Calculated properties

DFT-PBEsol run on Bi4NO4I (C2/m) finished: conduction-band effective mass = 0.22 m_0
DFT-PBEsol run on scandium orthotantalate (ScTaO4) (P-4m2), constrained to the AlTaO4 lattice (remark: doubtful) finished: conduction-band effective mass = 0.66 m_0
rev-vdW-DF2 run on KNaCl2 (P-3m1) finished: conduction-band effective mass = 0.42 m_0
PBE+D3 run on SnSiO4 (Pmn21), -0.5% biaxial strain in the (001) plane finished: conduction-band effective mass = 0.28 m_0
DFT (LDA) run on Sn3Ge5S4Se4, sheet, +1% biaxial strain in its plane finished: conduction-band effective mass = 0.18 m_0
DFT-PBEsol run on BaCaTi2O6 (R3m) finished: conduction-band effective mass = 0.95 m_0
PBE+D3(BJ) run on NaCl-type strontium monoselenide, -2.4% [001] uniaxial strain (remark: doubtful) finished: conduction-band effective mass = 0.38 m_0
DFT-PBEsol run on GeSi2O6 (C2), -0.75% [001] uniaxial strain finished: conduction-band effective mass = 0.53 m_0